Formula; Space group; Case; Functional; EA [eV]
(010) In₂GaP₃ surface; #44; 18.2-Å-thick slab; GGA-PBEsol; 4.05